{"compound": "Fe3CoNi4", "space_group": "Pm", "method": "GGA-PBE", "remark": "doubtful: it includes the strain energy of another functional's geometry", "excess enthalpy over a mechanical mixture of Amm2 Fe3Co5 and Amm2 Fe3Ni5 [meV/atom]": -6.957}